Q: What does r2SCAN+rVV10 give for amorphous Si77Ca23 oxynitride with 75% N (remark: a learned potential made the glass)?
A: The mass per unit volume is 2.992 g cm⁻³, the Young's modulus is 172 GPa, the average cation CN is 4.52, the mean bond length is 1.979 Å and the formation energy is -1.65 eV per atom.

Q: What does r2SCAN with HSE06's shift give for amorphous Si–As–Se–S (6 at.% Si, 28 at.% As, 45 at.% Se and 21 at.% S) (remark: a learned potential made the glass)?
A: The refractive index n at λ = 1550 nm is 2.542.